crystal	symmetry	functional	density [g/cm³]	energy above competing phases [meV/atom]	cohesive energy [eV/atom]
K3LiGe2Si2	Pnma	r2SCAN	2.33	10	2.90